- cubic Si (elemental silicon) [#227], lead impurity on a silicon site at a pure-edge Lomer dislocation, Burgers vector 1/2⟨110⟩, line along ⟨110⟩, glide plane (001), core structure: 5/7 ring, one defect per 15.4 Å of line: DFT (r2SCAN) (remark: this method missed its lab check; the crystal between the cell's cores is strongly sheared) binding energy to the dislocation (positive = attractive) at a Fermi level 0.21 eV above the VBM 1.25 eV, binding energy to the dislocation (positive = attractive) at a Fermi level 0.54 eV above the VBM 1.25 eV